Task: estimate the RPBE result for Au in bcc Mo at the Σ = 3 symmetric tilt boundary, GB plane (112), rotation axis [1-10] (1 solute atom per 0.73 nm²) (remark: only its sign in r2SCAN was checked against measurements).
Answer: free-surface minus interface segregation energy per solute atom (Rice-Wang, negative = embrittling), with the solute at its as-cleaved surface site -1.38 eV